Simulation summary

DFT-PBE gives AgAsBiI(11-20) surface (P3m1, No. 156) (8.5 Å film) an EA of 4.53 eV.
SevenNet-l3i5 (machine-learned potential) gives Cl_O (next to 1 Ga) in GaO4TlZn (R3m, No. 160) (1 in 16) a substitutional energy of 2.09 eV.
SevenNet-0 (machine-learned potential) predicts that the (100) surface of HfZr5Au2Ag (Fmm2) (6.9 Å film) has a surface energy of 1.37 J m-2.
PBE+D3(BJ) gives a free-standing 2D crystal of GeSSe (P3m1, No. 156) (2 layers) a mean nearest-neighbour distance of 2.478 angstrom, an out-of-plane distance between the outermost atoms of 8.752 angstrom and a mean interlayer spacing ⟨d⟩ of 5.845 angstrom.
PBE+D3(BJ) predicts that a free-standing 2D crystal of ordered GaTe0.5Se0.5 (P-3m1, No. 164) (2 layers) has a mean nearest-neighbour distance of 2.514 angstrom, an out-of-plane distance between the outermost atoms of 13.15 angstrom and a mean interlayer spacing ⟨d⟩ of 8.368 angstrom.
PET-MAD-S 1.6 (machine-learned potential) predicts that ordered Si0.75Ge0.25 (P-4m2, No. 115) has a V/N of 20.8 Å³ per atom.
DFT-PBE gives Te8WZr (P422, No. 89) an electronic density of states near the Fermi level (within about 0.2 eV) of 0.279 states/eV per atom.
DFT-PBE predicts that a (11-20)-oriented surface of millerite (NiS) (R3m, No. 160) (14.1 Å film) has an electron work function of 5.14 eV.
BLYP predicts that Bi2Li9Sb (Immm, No. 71) (remark: doubtful) has a direction-averaged optical dielectric constant of 11.09 and a polarization-averaged long-wavelength refractive index of 3.330.
r2SCAN+D3(BJ) gives a neutral Ag-on-Au antisite (next to 6 Ag and 6 Au) in Au3Ag3In2 (P2) (32-atom cell, from the pure elements) (remark: doubtful: it includes the strain energy of another functional's geometry) a defect formation enthalpy ΔHf of -0.03 eV.
PET-MAD-S 1.6 (machine-learned potential) predicts that PdSi2Ti (P2_1/m, No. 11) (remark: without LO-TO splitting) has a top zone-centre optical mode of 432 cm-1.
DFT-PBEsol gives AlAs2B (R3m, No. 160) a V/N of 18.2 Å³ per atom.
DFT-PBE gives N2NbTi (P-6m2, No. 187) a bulk modulus B0 of 274 GPa.
DFT-PBE predicts that anti-NiAs-type NNb(10-10) surface (5.2 Å film) has an electron work function of 3.52 eV. As measured, NNb (phase not stated) has a work function of 3.92 eV.
revTPSS gives Vac_S (q = 0) (site 1 of 2) in Mg2S3Sn (Immm, No. 71) (30-atom cell, from the pure elements) (remark: doubtful: it includes the strain energy of another functional's geometry) a defect formation enthalpy ΔHf of 3.00 eV.
DFT-PBEsol gives LuNbO4(110) surface (I4_1/amd, No. 141) (7.6 Å film) a calculated direct gap Eg,dir of 3.588 eV.
DFT (LDA) predicts that ordered W0.5Mo0.5S2 (Pmmn, No. 59) (remark: doubtful: it includes the strain energy of another functional's geometry) has a formation energy per atom of -1.06 eV atom⁻¹.
HSE06@PBE predicts that Ge3Si (P63mc) has a calculated direct gap Eg,dir of 0.632 eV.
PBE+D3 predicts that MgO2Pb(100) surface (P4/nmm, No. 129) (9.6 Å film) has a surface energy of 0.93 J m-2.
DFT-PBE gives Sb_Ge in GeHfN4Sn2 (Cm, No. 8) (1 in 4) (remark: doubtful) a total spin moment per cell of 0.996 μ_B.
optB86b-vdW predicts that Li2MgTl(110) surface (Fm-3m, No. 225) (4.7 Å film) has a calculated band gap of 0.00 eV.
PW91 predicts that a free-standing 2D crystal of MoSeTe3W (C2/m, No. 12) (1 layer) has a directionally averaged hole effective mass (harmonic mean) of 0.568 m_0.
MACE-MPA-0 (machine-learned potential) gives Vac_Si (q = 0) (site 2 of 5) in GeSi5 (Cmc2_1, No. 36) (36-atom cell, Ge-rich) a defect formation enthalpy ΔHf of 2.54 eV.
PET-OMat-S+D3(BJ) (machine-learned potential) gives C_Si (q = 0) (site 5 of 7) in ordered Sn0.125Si0.875C (Pm, No. 6) (32-atom cell, from the pure elements) a defect formation enthalpy ΔHf of 4.34 eV.